According to DFT (LDA), rutile-phase TiO2 containing 1 Zn and 2 Sb in place of Ti atoms per 8 formula units (Imm2 symmetry, lowest in energy of the configurations tested, zero-stress cell, axes as in ideal rutile (a ≤ b), single domain at constant strain and 0 K) (remark: the same calculation in r2SCAN+rVV10 missed its lab check; the cell is polar, so this may be a frozen ferroelectric's response; undoped rutile TiO2 comes out much too soft) has a large-signal ε_r (E ∥ b, ±1 MV/cm) of 85.2, an electric-field-induced polarisation in the b direction under 1 MV/cm of 7.45 μC/cm2 and a stored energy density U under an electric field of 1 MV/cm along b of 3.41 J/cm³.